First-principles data

When NiCo2Fe3Mn6 (space group Cm, monoclinic) (+1% biaxial strain in the (001) plane) is calculated with r²SCAN+rVV10, the DOS near EF (about ±0.4 eV) is 1.288 states/eV per atom.